First-principles data

zhangpeishanite (BaFCl) (ε_biax = +0.8% in the (001) plane) was studied in HSE06@PBE, where its calculated minimum direct band gap equals 6.903 eV.
Within GGA-PBEsol, Ru5Co in P-6m2 (using the Ru5Ir cell parameters) (remark: doubtful) is found to have a density of states N(E) averaged over approximately EF ± 0.2 eV of 0.953 states/eV per atom and a largest atomic spin magnetic moment of 1.301 Bohr magnetons.